{"compound": "rhombohedral ZnMn2SnO6", "space_group": "R3, #146", "system": "spins alternating (0001) planes", "method": "DFT (r2SCAN)", "D_calc [g/cm^3]": 6.030, "average nearest-neighbor distance ⟨dNN⟩ [Å]": 1.952}
{"compound": "tetragonal Ga2AlP2As", "space_group": "I4/mmm, #139", "method": "optB88-vdW", "remark": "doubtful: it includes the strain energy of another functional's geometry", "ΔHf [eV/atom]": -0.10}
{"compound": "BaMgAg2Al", "space_group": "C2", "method": "DFT (PBEsol)", "near-Fermi-level density of states (DOS, window half-width ≈ 0.4 eV) [states/eV per atom]": 0.587, "configurational energy (I-4m2 ordering taken as zero) [meV atom⁻¹]": -0.148}
{"compound": "tetragonal Fe9Co2Pt", "space_group": "P4/mmm, #123", "method": "optPBE-vdW", "remark": "doubtful: it includes the strain energy of another functional's geometry", "ΔHf [eV/atom]": -0.02}